LAK on r2SCAN geometries run on a-InGaZnO4, O atom (bonded to 3 In and 1 Zn; 3.36 Å from the defect) at an O vacancy (charge +2; the missing O was bonded to 1 In and 2 Ga; nearest metals In at 2.1 Å, Ga at 2.6 Å, Ga at 2.7 Å, Ga at 2.8 Å and Zn at 3.0 Å) (remark: such values missed their lab check; a learned potential made the glass; includes a lasting rearrangement of the glass) finished: ¹⁷O quadrupolar coupling constant C_Q = -2.57 MHz